| compound | space group | functional | remark | energy of mixing from Cs2SnGeBr6 and Cs2SnGeCl6 in the P4/mmm structure [meV/atom] |
|---|---|---|---|---|
| Cs$_{2}$SnGeBr$_{3}$Cl$_{3}$ | Pmmm, orthorhombic | PET-OMat-S (machine-learned potential) | doubtful: the cell and its end members may not have kept one structure | -1.208 |